Task: estimate the DD-r2SCANH with spin-orbit coupling result for AlCl2O6P2Rb (space group P-3m1).
Answer: DD-r²SCANH direct–fundamental gap difference Eg,dir − Eg 0.00 eV

Task: estimate the r2SCAN result for CaTe4Y2 (space group Fd-3m).
Answer: calculated density 4.50 g/cm³, E_compound − E_competing phases 75 meV atom⁻¹ and energy of cohesion 4.46 eV atom⁻¹

Q: What does HSE06 defect energies with mass action give for MoS2, doped with 10^20.32 cm⁻³ Nb, grown at 1100 °C with anion share 0.85 (remark: in holes, at the solubility limit)?
A: The doping limit in cm⁻³ (log10) is 20.67.

Task: estimate the r2SCAN result for the (111) surface of Sr2PtAu (space group Fm-3m).
Answer: work function 2.77 eV

Q: What does HSE06+D3 give for N2OZn2Zr (space group R3m)?
A: The calculated Eg (direct) is 2.87 eV and the calculated density is 6.20 g/cm³.

Task: estimate the DD-r2SCANH with spin-orbit coupling result for Al2Cl2O5Sr3 (space group I4/mmm).
Answer: calculated Eg 6.99 eV

Q: What does r2SCAN+rVV10 give for GaPZr (space group P4/nmm)?
A: The V/N is 17.6 Å^3/atom.

Task: estimate the RPBE result for a (10-11) slab of CuLaNi (space group P-6m2).
Answer: Ea(NH3(g) dissociative adsorption, RPBE) 0.38 eV, dissociation barrier of adsorbed NH3 (RPBE) 0.85 eV, RPBE transition-state energy for NH3 dissociation 0.38 eV, RPBE E_ads(NH3, molecular) -0.47 eV and E_ads(dissociated NH3, adjacent fragments, RPBE) -0.69 eV